First-principles data

At the GGA-PBEsol level, random substitution of aluminum by hafnium in RuAl [Pm-3m] (24% of Al sites, equivalent to 11.8 per 100 total lattice sites) shows a typical Hf–Hf nearest-neighbor distance of 3.14 Å, a typical separation of Hf from its nearest Al neighbour of 2.99 Å, a typical separation of Hf from its nearest Ru neighbour of 2.63 Å, a typical Al–Al nearest-neighbor distance of 2.99 Å, a typical separation of Al from its nearest Ru neighbour of 2.58 Å and a typical Ru–Ru nearest-neighbor distance of 2.94 Å.